DFT results

1. Mg8Pt2Bi3 (Cmmm), (110) surface plane, 15.3 Å film: PBEsol D(E) averaged from about 0.2 eV below to about 0.2 eV above EF 0.371 states/eV per atom
2. Ca2RhGeSn (C2/m), (010) surface plane, 8.8 Å film: r²SCAN D(E) averaged from about 0.2 eV below to about 0.2 eV above EF 0.479 states/eV per atom
3. YPd2Sn2 (P4/nmm), (100) surface plane, 8.8 Å film: r²SCAN D(E) averaged from about 0.2 eV below to about 0.2 eV above EF 0.521 states/eV per atom
4. SrMgAg (Pnma), (001) surface, 8.8 Å film: PBEsol (remark: doubtful) D(E) averaged from about 0.2 eV below to about 0.2 eV above EF 0.703 states/eV per atom
5. PuRu (Pm-3m), (110) surface plane, 9.4 Å film: mBEEF (remark: doubtful) D(E) averaged from about 0.2 eV below to about 0.2 eV above EF 2.511 states/eV per atom, spin polarisation in the vicinity of the Fermi level 76.03 %, maximum atom-resolved spin moment 5.453 μ_B
6. Pd5Sn (C2/m), (100) surface plane, 8.3 Å film: HSE06 D(E) averaged from about 0.2 eV below to about 0.2 eV above EF 0.476 states/eV per atom
7. MnGaGe (I4/mmm): LDA D(E) averaged from about 0.2 eV below to about 0.2 eV above EF 0.538 states/eV per atom, spin polarisation in the vicinity of the Fermi level 17.46 %, maximum atom-resolved spin moment 2.631 μ_B [measured: MnGaGe (Cu2Sb type, P4/nmm): ordered moment 1.66 μB (for Mn, M(I) site)]
8. BaFeP (P4/nmm), (100) surface plane, 5.7 Å film: PBEsol D(E) averaged from about 0.2 eV below to about 0.2 eV above EF 0.843 states/eV per atom, spin polarisation in the vicinity of the Fermi level -2.69 %, maximum atom-resolved spin moment 0.594 μ_B
9. Hf2Rh6C (Fm-3m), (111) surface plane, 9.2 Å film: PBEsol D(E) averaged from about 0.2 eV below to about 0.2 eV above EF 0.997 states/eV per atom
10. Ti3W2Zn (P4/mmm): PBEsol D(E) averaged from about 0.2 eV below to about 0.2 eV above EF 1.171 states/eV per atom
11. MnPdTe4 (C2/m): HSE06 D(E) averaged from about 0.2 eV below to about 0.2 eV above EF 0.339 states/eV per atom, spin polarisation in the vicinity of the Fermi level 27.97 %, maximum atom-resolved spin moment 3.839 μ_B
12. SnTiNb2S8 (Cm), free-standing 2D crystal, 2 layers: LDA D(E) averaged from about 0.2 eV below to about 0.2 eV above EF 0.421 states/eV per atom
13. Rh2CoAl (Fm-3m), (110) surface plane, 8.3 Å film: rMS-RPBEl D(E) averaged from about 0.2 eV below to about 0.2 eV above EF 0.598 states/eV per atom, maximum atom-resolved spin moment 2.173 μ_B
14. AgCu2Sn4, (10-11) film, about 7 Å thick (on the ordered crystal's own axes), with Bi for the outermost Sn: optPBE-vdW D(E) averaged from about 0.2 eV below to about 0.2 eV above EF 0.346 states/eV per atom
15. ordered YP0.8Sb0.2 (R-3m): HSE06 D(E) averaged from about 0.2 eV below to about 0.2 eV above EF 0.107 states/eV per atom
16. ordered Hf0.25Zr0.25Ti0.5N (R-3m), (11-20) surface plane, 6.2 Å film: r²SCAN D(E) averaged from about 0.2 eV below to about 0.2 eV above EF 0.539 states/eV per atom